First-principles data

monoclinic Nb<sub>2</sub>Te<sub>3</sub> (P2<sub>1</sub>/m), neutral V<sub>Te</sub> defect (5-fold site), supercell of 30 atoms / HSE12s / density of states within about 0.4 eV of the Fermi level: 0.374 states/eV per atom